Simulation summary

formula & space group & method & percentage of the positive CTE contribution offset by negative-Grüneisen modes at 300 K (r2SCAN) [%] & mean linear thermal expansion coefficient at 300 K within the full quasi-harmonic approximation (r2SCAN) [ppm/K] & product of the modulus of elasticity E and the squared mean coefficient of linear thermal expansion at 300 K from r²SCAN [J/(m³ K²)] \\
\hline
orthorhombic Sn$_2$Co$_2$Sc & Pmmn & r²SCAN & 0.00 & 13.5 & 23.0 \\